r²SCAN+U gives rhombohedral Mg3WO6 [R3] a density of 5.57 g/cm³ and an energy above competing phases of 20 meV/atom.
DFT (r2SCAN) predicts that orthorhombic CoAlSi [Aea2] has a theoretical band gap of 0.00 eV.
DFT (PBEsol) gives rhombohedral La8Mg2P3S6 [R-3m] a volume of 24.0 Å³ per atom.
Meep, on r²SCAN gives NaCaLa6Al12Th8Si12O20 [R-3m] (gap: HSE06, wavelength: 365, period: 100, width: 30, height: 150) a wire-grid extinction ratio at 365 nm of 32.2 dB and a wire-grid transmittance at 365 nm of 64 %.
DFT (r2SCAN) gives the (041) face of orthorhombic Be5Si3 [Cmcm] (remark: perhaps lowered by a distortion) a surface energy of 0.54 J/m².
DFT (r2SCAN) predicts that Zn8Al16O31 [R3m] has a volume of 9.5 Å³ per atom.
DFT (r2SCAN) gives orthorhombic Fe2CrWN4 [Cmcm] an energy above competing phases of 19 meV/atom and a states at Fermi level of 0.20 per eV per atom.
DFT (PBEsol) predicts that Hf2Pt2InSb [P-4m2] has a bulk modulus of 150 GPa.
HSE06, on the structure from r²SCAN+rVV10 gives cubic ZrRuTe [F-43m] an electronic permittivity in HSE06 of 14.39.
hybrid DFT (HSE06) predicts that triclinic Bi2MnFeO6 [P1] has a formation energy of -1.44 eV per atom.
r²SCAN+rVV10 predicts that orthorhombic SrBeI4 [Pnma] has a net magnetic moment of 0.00 μB per atom.
r²SCAN+U predicts that α-manganese sulfate has a net magnetic moment of 0.00 μB per atom.
phonons alone in r²SCAN, at 300 K predicts that tetragonal Ni3CdZn2Al12 [P4/mmm] (spin-orbit: if heavy) has a phonon-limited resistivity at 300 K in r2SCAN, with any correction for spin-orbit coupling of 7.59 μΩ cm and a mean free path of electrons at 300 K in r2SCAN, with any correction for spin-orbit coupling of 18.0 nm.
r²SCAN+rVV10 predicts that MoReS3Cl [P-1] has a formation energy of -0.87 eV per atom.
anisotropic Eliashberg theory in r²SCAN predicts that rhombohedral Sc8O7 [R-3m] has a superconducting temperature by anisotropic Eliashberg theory in r2SCAN, with any correction for spin-orbit coupling of 16.2 K.
DFT (PBEsol) predicts that the (110) face of tetragonal Y5Zr6NbN12 [P4/mmm] has a surface energy of 1.18 J/m².
DFT (r2SCAN) predicts that the (001) surface of BaOs2B2 [I4/mmm] has a surface energy of 0.78 J/m².
hybrid DFT (HSE06) gives trigonal SiBCP [P3m1] a net magnetic moment of 0.00 μB per atom.
DFT (r2SCAN) predicts that cubic ScAuSi [F-43m] has a bulk modulus of 117 GPa.
DFT (r2SCAN) predicts that monoclinic GaPON2 [P2_1] has a bulk modulus of 87 GPa.
DFT (r2SCAN) gives cubic NaTlMg6Se2S6 [Fm-3m] a volume of 19.3 Å³ per atom.
r²SCAN, for the best-conducting or the mean polarisation predicts that tetragonal Na3IrB [P4/nmm] (remark: above a zero of ε1 at 3.34 eV that is too damped to count) has an energy of the lowest plasmon for the best-conducting or the mean polarisation of 8.67 eV.
DFT (r2SCAN) gives Li3Be2ZnAs3 [P3m1] a volume of 15.3 Å³ per atom.
DFT (PBEsol) predicts that tetragonal SmAuBi2 [P4/nmm] has a volume of 25.7 Å³ per atom.
r²SCAN+rVV10 gives the (001) face of tetragonal Sr9HO8 [I4/mmm] a surface energy of 0.47 J/m².
DFT (r2SCAN) predicts that α-gadolinium pyrosilicate has a density of 5.91 g/cm³, an energy above competing phases of -24 meV/atom and a cohesive energy of 6.83 eV/atom. Measurements on Gd2Si2O7 (P-1) find a density of 6 g/cm³ (triclinic).
DFT (r2SCAN) predicts that orthorhombic ScReB4 [Pbam] has a bulk modulus of 251 GPa.
r²SCAN+rVV10 predicts that orthorhombic InGeSiP [Pmc2_1] has a shear modulus of 46 GPa and a Young's modulus of 115 GPa.
hybrid DFT (HSE06) gives YScTe3Se [P-1] a theoretical least direct gap of 0.78 eV.
DFT (r2SCAN) predicts that tetragonal Ta7WGe8As8 [P4mm] has a theoretical band gap of 0.00 eV.
perturbation theory (r²SCAN) gives tetragonal HgZnSe2 [I-42d] an electronic permittivity, as AMSET was given it of 9.1.
hybrid DFT (HSE06) gives orthorhombic GaSbS [Pbam] a theoretical least direct gap of 1.67 eV.